When RhCl2(ads) on Si-precovered Rh(111) with an Si areal density of 15.9 × 10^14 cm⁻² (cell cross-section 1.01 nm^2) is calculated with RPBE//rev-vdW-DF2 (remark: the same calculation in rev-vdW-DF2 missed its lab check on clean surfaces; a bond is so stretched that an adsorbate may be little more than its pieces), the energy of formation from Rh(s), HCl(g) and H2(g) is -1.41 eV and the ΔE_ads relative to the clean surface (positive = weaker adsorption) is -1.03 eV. When CHCHCHCHCHCH* → 2 CHCHCH* on Cu(111) is calculated with harmonic transition-state theory on optB88-vdW//rev-vdW-DF2 (remark: the same calculation in rev-vdW-DF2 missed its lab check on barriers), the log10 k_fwd (s⁻¹) at 200 °C is -3.6, the log10 k_fwd (s⁻¹) at 300 °C is -0.7, the log10 k_fwd (s⁻¹) at 400 °C is 1.4 and the log10 of the backward rate constant in site⁻¹ s⁻¹ at 300 °C and unit coverages is 9.2. When the gas-phase reaction Al(iPr-amd)I2 → Al(CH3)I2 + CH3CH(CH3)NCNCH(CH3)CH3 (iPr-amd: N,N'-diisopropylacetamidinate) is calculated with transition-state theory on PBE0-D3(BJ) with Lindemann falloff (remark: the same calculation in ωB97M-V missed its lab check on main-group rates; the saddle lies below the separated products; a bond opens before this saddle, over an unknown barrier), the log10(k_max / s⁻¹) at 300 °C in 100 Pa N2, with k_max an upper bound on the rate constant is -9.4. We ran r²SCAN+rVV10//rev-vdW-DF2 on the elementary step CHCHC* + * → CHC* + CH* on Ru(0001) (remark: not checked against measurements) and found that its surface reaction energy ΔE, each adsorbate in its own cell is -0.38 eV. We ran ωB97M-V//ωB97X-D3(BJ) on the gas-phase dissociation CH3CHF⁻ → CH3CH⁻ + F (parent molecule: 1-fluoroethyl radical) (remark: not checked against measurements) and found that its ΔE_diss(0 K) is 4.97 eV. When the reaction O-H* + Hf(NMe2)4 → O-Hf(NMe2)3* + HNMe2 (Hf(NMe2)4 = tetrakis(dimethylamido)hafnium) at a full inhibitor layer of chlorotrimethylsilane (bound by SiMe3Cl + H* → SiC3H9* + HCl; 2.5 per nm²), less one molecule per cell, on a-HfO2 (6.7 OH/nm²) (simulation cell cross-section 1.19 nm²) is calculated with rev-vdW-DF2//r²SCAN+rVV10 (remark: not checked against measurements; from a constrained structure, not a true saddle; one patch of a glass that a learned potential made), the transition-state energy referenced to the reactants at infinite separation is -0.61 eV and the increase in TS energy caused by the inhibitor, relative to the uninhibited surface, each at its best site is 1.06 eV. When the etch step (*Si)2(*SiH)SiF + HF(g) → (*Si)(*SiH)SiF2 + *SiH (HF breaking the Si-Si back bond; biaxially strained by -2%) on Si(100)-(2×1), with one H on each dimer atom (1.14 nm² cell) is calculated with RPBE//r²SCAN+rVV10 (remark: r2SCAN+rVV10 missed its lab check on barriers), the energy barrier from the adsorbed reactants to the transition state is 1.60 eV, the ΔE‡ measured from the separated reactants is 1.56 eV and the ΔE‡_rev is 1.84 eV. When a surface Mo atom (bonded to H and 10 Mo, and to Si of the adsorbate; level with the adsorbate-free surface's top heavy atom; one of 2 alike) beside intact adsorbed SiH2Cl2 on clean Mo(110) surface (coverage 0.89 × 10¹⁴ cm⁻²) is calculated with r²SCAN ΔSCF on r²SCAN+rVV10 geometries (remark: its lab check passed, but had no case like this; at best metastable, as a reacted form is lower), the Fermi-referenced Mo 3d5/2 XPS binding energy calibrated to a single measured peak is 227.65 eV, the XPS chemical shift of Mo 3d5/2 from the substrate component is -0.25 eV, the Mo 3d5/2 initial-state shift vs. the substrate line is -0.21 eV and the final-state component of the Mo 3d5/2 CLS (referenced to the substrate line) is -0.04 eV. We ran r²SCAN+rVV10 on SiF4 on the bare CoSi2(111) surface, terminated by a complete Si-Co-Si trilayer (0.91 intact molecules per nm²) (remark: at best metastable, as a reacted form is lower in r2SCAN+rVV10) and found that its sum of the net atomic Bader charges over the adsorbate is -0.05 e and its adsorbate-induced work-function shift, Δφ is 0.00 eV. We ran r2SCAN meta-GGA on an ordered alloy with aluminum at a site fraction x = 1/8 on the gallium sublattice of GaN (P6_3mc) (B4 parent lattice, cell formula Ga7AlN8, cell symmetry P3m1, total charge 0, shear plane (10-10), shear direction [-12-10], all other stresses zero) and found that its true shear stress at a shear strain of 1.4% is 1.61 GPa, its true shear stress at a shear strain of 3.5% is 4.03 GPa, its true shear stress at a shear strain of 7% is 7.95 GPa, its true shear stress at a shear strain of 10.5% is 11.5 GPa, its true shear stress at a shear strain of 14% is 14.6 GPa and its true shear stress at a shear strain of 17.5% is 17.2 GPa. When the N interstitial in 4H-SiC (μ_tot(q = 0) = 1 μB, μ_tot(q = -1) = 0 μB, q = 0 in a metastable atomic configuration) is calculated with r2SCAN meta-GGA (remark: such values missed their lab check), the photoluminescence linewidth at 0 K for recombination of a valence-band hole with the defect in charge state -1 is 0.34 eV. We ran PBE0-D3(BJ)/SMD//B3LYP-D4 on the aqueous cleavage of the Si-O bond of Si(CH3)3-OSiH3 (a cluster model of a low-k organosilicate) by water (helped by ethylenediamine) (3 further explicit waters, etchant at 1 mol/L, associative path) (remark: this method missed its lab check) and found that its Gibbs free energy barrier at 25 °C (largest rise from the reactants or any preceding minimum) is 90.7 kJ mol⁻¹ and its log10 of the reaction rate per bond in 1/s from the Eyring equation at 25 °C with 1 M etchant is -3.1.